First-principles data

When Sc2SnSe4 (space group Pnma) is calculated with r2SCAN+rVV10, the bulk modulus B_0 is 55 GPa.